Computed values

SrC2O4·H2O [P-1] | r2SCAN shifted to the HSE06 gap | onset of direct absorption at 1 per μm: 5.47 eV | theoretical onset above band gap: 0.13 eV | onset of direct absorption at 10 per μm: 6.59 eV | direct absorption at 589 nm: 0.00 per μm | efficiency of an ideal solar cell 0.5 μm thick by direct absorption: 0.0 %
Cs3SrAs2O6 [P-3m1, no. 164] | DFT (r2SCAN) | mean Bader charge (Cs): 0.84 e | mean Bader charge (Sr): 1.67 e | mean Bader charge (As): 1.77 e | mean Bader charge (O): -1.29 e
Sc2CoIn [P4/mmm, no. 123] | DFT (r2SCAN) | mean interband ε2 from 800 to 2500 nm: 20
ZnAl8 [I4/mmm, no. 139] | DFT (r2SCAN) | states at the Fermi level: 0.32 per eV per atom
zircon-type ErVO4 | DFT (r2SCAN) (remark: 4f levels left out) | theoretical least direct gap: 3.33 eV
La2MoSiO8 [P2_1/c, no. 14] | DFT (r2SCAN) | volume: 13 Å³/atom
Sc2HfIr2 [P-3m1, no. 164] | DFT (r2SCAN) (remark: metallic, and in good metals electrons carry most of the heat) | electronic thermal conductivity by Wiedemann Franz at 300 K: 46 W/(m K) | bulk over shear modulus: 2.55 | longitudinal sound speed: 4.46 km/s | transverse sound speed: 2.26 km/s | mean sound speed: 2.53 km/s | Debye temperature: 279 K | minimum lattice thermal conductivity: 0.68 W/(m K)
In11Se16 [P-4m2, no. 115] | r2SCAN+rVV10 | formation energy: -0.7 eV/atom
SrLaPdPt [Amm2] | DFT (r2SCAN) | reflectance (450 nm): 48 % | reflectance (550 nm): 41 % | reflectance (633 nm): 46 % | reflectance (650 nm): 47 %
KHg2MnBr8 [P-1, no. 2] | r2SCAN+U+rVV10 | magnetic moment: 0.3 μB/atom
C10H16BrCuN4Se2 [C2/c, no. 15] | hybrid DFT (HSE06) | theoretical band gap: 4.2 eV
CoIr5Al6 [Cmmm] | DFT (r2SCAN) | field gradient Vzz (Co): -0.36 ×10²¹ V/m² | field gradient's asymmetry (Co): 0.72 | quadrupole coupling size (Co): 3.66 MHz | highest NQR line (Co): 0.742 MHz
NbMo3Ga2C2 [P3m1] | DFT (r2SCAN) | electrons per atom (filled shells, Ga 4p): 2.1 | band centre from the Fermi level (filled shells, Ga 4p): -3.51 eV | electrons per atom (filled shells, C 2p): 3.1 | band centre from the Fermi level (filled shells, C 2p): -5.56 eV
Ba3SrZn4 [P4/mmm, no. 123] | DFT (r2SCAN) | nearest neighbours (Sr–Zn): 3.38 Å | nearest neighbours (Ba–Zn): 3.50 Å
CaLa2MgIr [P4/mmm] | DFT (r2SCAN) | resistivity times mean free path along worst axis: 33.1 ×10⁻¹⁶ Ω m²
ZrIr [Pm-3m, no. 221] | DFT (r2SCAN) | mean Bader charge (Zr): 1.72 e | mean Bader charge (Ir): -1.72 e